Computed values

At the r2SCAN linear response level, AcFe9Si4 [I4/mcm] (transition: Curie) shows a Curie-Weiss temperature by linear response of 1487 K.